Calculated properties

Crystal & Space group & Functional & Electron band mass [mₑ] \\
\hline
HfGe7N8O4 & Imm2 & mTASK & 0.43 \\